DFT results

compound  space group  case  functional  remark  result
interstitial oxygen near the interface between amorphous Al2O3 and bixbyite In2O3(001)  -  7.5 Å into the bixbyite In2O3 from interface 1, bonded to 1 In + 2 O at charge +2, bonded to 4 In at charge -2  hybrid DFT (HSE06)  one site in one model; not converged with the cell's size; this method missed its lab check; includes rebonding  mass-weighted distortion ΔQ (+2/+1) 9.2 amu^½ Å
bare Al(111)  -  surface Al atom (bonded to 8 Al, and to W of the adsorbate; 0.2 Å below the adsorbate-free surface's top heavy atom) beside the adsorbed product of the step WF6 → WF5* + F*, coverage 0.91 per nm²  r²SCAN+rVV10  the product may have lower forms  min. Al-Al bond distance 2.68 Å; longest Al–Al bond length 2.86 Å; distance from surface Al to the bonded W atom of the adsorbate 2.60 Å
hydroxylated (-111) surface of monoclinic HfO2 with 2.3 terminal OH/nm² and 2.3 bridging OH/nm²  -  band of the bend of OH bonded to two Hf (the lower in wavenumber of 2 such; 3 modes per cell) at the reacting site before the step O-H* + TiCl4 → O-TiCl3* + HCl, 1.3 nm² surface cell  r²SCAN+rVV10  not checked against measurements  IR intensity per cell with the field normal to the surface 82 km/mol
ordered Hf0.5Zr0.5O2  Pc  tungsten-for-hafnium substitution adjacent to an aluminum-for-zirconium substitution, polar orthorhombic phase, Hf and Zr in alternate (001) planes, charge -1, spin 1, about C1 symmetry, nucleus: Hf with 7 O at 2.05 to 2.24 Å, 3.46 Å from the atom with the most spin  r²SCAN on HSE06 geometries  -  Voronoi spin population of the atom 0.004 electrons
[Co(C4H5O6)(H2O)4]2+ = [Co(C4H4O6)(H2O)4]+ + H+ (aqueous)  -  ligand, in any protonation state: L-tartrate  PBE0-D3(BJ)/SMD//B3LYP-D4 with 12 explicit outer waters  the same calculation in ωB97M-V/SMD missed its lab check; the method's mean absolute error on like measurements is 2.2 log units  pK_a at 25 °C 0.3
wurtzite AlN  P63mc  Ca on Al's site next to Zn on Al's site, in its lowest form at each charge  hybrid DFT (HSE06)  not checked against measurements  algebraically smallest eigenvalue of Pij, the elastic dipole tensor, in the 0 charge state (positive if the crystal expands) 16.0 eV; second-largest principal component of the elastic dipole tensor for charge state 0 (positive if the defect expands the lattice) 23.3 eV; largest eigenvalue of the defect force-dipole tensor at charge 0 (positive when the defect expands the lattice) 23.7 eV
Ru(0001) covered by a quarter monolayer of hcp-hollow O in a (2×2) structure  -  band of the antisymmetric deformation of CH3 bonded to Ru (2 modes per cell) at the reacting site after the step Pt(MeCp)Me3 → Pt(MeCp)Me2* + Me*, 1.0 nm² surface cell  r²SCAN+rVV10  not checked against measurements; the product may have lower forms  IR intensity per cell with the field normal to the surface 0.0 km/mol
a-InGaO (In:Ga = 2:1)  -  In atom (neighbours O at 2.13, 2.16, 2.19 and 2.20 Å; H at 1.83 Å; nearest metal Ga at 3.04 Å; 1.82 Å from the defect) at an O vacancy holding one H (charge -1; as H on metal; the missing O was bonded to 4 In; nearest metals In at 2.0 Å, In at 2.2 Å, In at 2.4 Å, In at 2.6 Å and Ga at 3.4 Å)  HSE06 ΔSCF on r²SCAN geometries  not checked against measurements; a learned potential made the glass; it may ionize in a larger cell; metals trap two of the electrons, and in HSE06 such forms are almost never as stable as charge +1; includes a lasting rearrangement of the glass; without the cell's charged background, about 0.2 eV higher per unit of positive charge  In 3d BE shift vs. mean In BE of the defect-free film 0.60 eV
amorphous phase of In-Ga-Zn-O with 2:1:1 cation stoichiometry  -  O atom (neighbours Ga at 1.89 Å (which has 3 O), In at 2.12 Å (5 O), In at 2.24 Å (6 O), In at 2.61 Å (6 O); 3.39 Å from the defect) at an O vacancy with one H 2.0 Å away (charge 0; as H on metal; the missing O was bonded to 1 In, 1 Ga and 1 Zn; the metals nearest to the vacant site are Ga at 1.7 Å, In at 2.3 Å, Zn at 2.6 Å, Zn at 2.9 Å and Ga at 3.4 Å)  HSE06 on r²SCAN geometries  not checked against measurements; a learned potential made the glass; this form is never the stable one in HSE06  Fermi contact coupling A_iso of ¹⁷O -21.3 MHz; smallest-magnitude ¹⁷O A-tensor principal component -11.8 MHz; ¹⁷O hyperfine tensor eigenvalue of second-largest magnitude -12.3 MHz; principal ¹⁷O hyperfine coupling constant of largest magnitude -39.8 MHz
amorphous indium germanium oxide (In:Ge = 5:1 in atomic ratio) with interstitial hydrogen  -  independent structural model 2 with 155 atoms  HSE06 (relaxed in HSE06)  a learned potential made the glass; the activation energy is too high, to judge by measurements on In-Ga-Zn oxides; corrected for the glass's own relaxation  long-range migration enthalpy Em from the ground-state site, q = +1 1.40 eV
a-InZnO (In:Zn = 2:1)  -  O atom (bonded to 4 In; 2.84 Å from the defect) at an O vacancy holding one H (charge -1; as H on metal; the missing O was bonded to 3 In; nearest metals In at 1.7 Å, In at 1.9 Å, In at 2.2 Å, In at 3.3 Å and In at 3.7 Å)  DFT (r2SCAN)  not checked against measurements; a learned potential made the glass; it may ionize in a larger cell; metals trap two of the electrons, and in HSE06 such forms are almost never as stable as charge +1; without the cell's charged background, about 0.2 eV higher per unit of positive charge; with the core hole its sign may differ  initial-state O 1s core-level binding energy shift relative to the O average in the defect-free film 0.92 eV; initial-state contribution to the O 1s binding energy shift, referenced to the same atom with no defect present 0.18 eV
tetragonal GeO2  -  lithium-for-germanium substitution  hybrid DFT (HSE06)  -  emission linewidth at 300 K for electron capture by the -2 charge state 0.77 eV